Simulation summary

According to PBEsol, the (011) surface of Ni8GaAs2 (Immm) (no spin) has a specific surface energy of 1.8 J/m2.

According to r2SCAN, the (100) face of ZrTi₂Ga₅ (I4/mmm, no. 139) has a specific surface energy of 1.6 J/m2.

At the r2SCAN level, the (110) surface of ZrPdAs (Pmmn) shows a specific surface energy of 1.4 J/m2.

At the r2SCAN+rVV10 level, the (101) face of LiGe₃AsTe₅ (Cm, no. 8) shows a specific surface energy of 0.4 J/m2.